With r2SCAN+rVV10//rev-vdW-DF2, we obtain for CH$_3$OH coadsorbed with acac on Ir(111) (acac preadsorbed at 3.1 nm⁻²) (1.61 nm² cell, acac: acetylacetonate) (remark: the same calculation in rev-vdW-DF2 missed its lab check on clean surfaces; the layer has a lower arrangement that the search missed; the search may have missed a lower arrangement of the layer) a surface binding energy of the adsorbate, E$_b$ (negative if bound) of -0.52 eV.